TaRu₃ (0001) (P6₃/mmc); DFT-r2SCAN; work function φ 4.5 eV